Calculated properties

Formula, Symmetry, System, Method, Result, experimental value
hexagonal La₃Mg₃Ni₂Ga (213̄0) surface, "P6̄2m, hexagonal", no spin, DFT (PBEsol), surface energy σ 1.05 J/m2, -
cubic HfPtSn, "F4̄3m, cubic", start: r²SCAN, GW (G0W0@r²SCAN), calculated electronic band gap 1.17 eV, -
wurtzite InN (101̄0) surface, "P6₃mc, hexagonal", -, r2SCAN meta-GGA, surface energy σ 1.45 J/m2, -
trigonal Ti₁₅O₁₄N₇, "P3̄, trigonal", -, r2SCAN meta-GGA, heat of formation -2.67 eV atom⁻¹, -
trigonal Na₂Li₇As₃, "P3̄m1, trigonal", -, optB86b-vdW, total magnetic moment per atom 0.00 Bohr magnetons per atom, -
hexagonal YFe₄B, "P6/mmm, hexagonal", -, r2SCAN meta-GGA, bulk modulus 149 GPa, -
orthorhombic Zr₆Ni₇Sn₆ (131) surface, "C222, orthorhombic", -, r2SCAN meta-GGA, surface energy σ 1.82 J/m2, -
GaAlS3, P321, -, r²SCAN+rVV10, volumetric mass density 3.12 g/cm³; decomposition energy ΔE_d (compound minus competing phases) 32 meV/atom; crystal binding energy relative to isolated atoms 4.21 eV atom⁻¹, -
orthorhombic GeOF₂, "Pnma, orthorhombic", -, HSE06 hybrid DFT, calculated minimum direct band gap 5.29 eV, -
triclinic Rb₂Si₄O₉, "P1̄, triclinic", -, MS2, heat of formation -2.68 eV atom⁻¹, "Rb2Si4O9 (phase not stated): formation enthalpy = -980.8 kcal/mol (single crystal, 298 K)"
ScFeGa5, P4/mmm, (100) surface, r2SCAN meta-GGA, surface energy σ 1.27 J/m2, -
triclinic AgSc₃S₄Cl₂, "P1, triclinic", -, "the study of doping limits (r²SCAN, against HSE06's band edges)", E_C − E_F at the n-type doping limit 1.16 eV, -